First-principles data

PBEsol+D3 predicts that the (100) surface of CaCdF4 [Pmmn] (7.8 Å film) has a theoretical smallest direct gap of 3.928 eV.